Simulation summary

An N atom (in C9H24N3Zr; bonded to 2 C and Zr, and to Ti of the surface; one of 2 alike) of the adsorbed product of the step Zr(NEtMe)4 → Zr(NEtMe)3* + NEtMe* on bare TiN(100) (coverage 0.86 per nm²) was studied in r2SCAN+rVV10 (remark: the product may have lower forms), where its minimum bond distance r_min(N–C) equals 1.46 Å, its N-C bond length (max) equals 1.47 Å, its bond length d(N-Zr) equals 2.16 Å, its interatomic distance of the N-Ti bond (adsorbate to substrate) equals 2.34 Å and its height above the topmost non-hydrogen atom of the adsorbate-free surface equals 2.3 Å.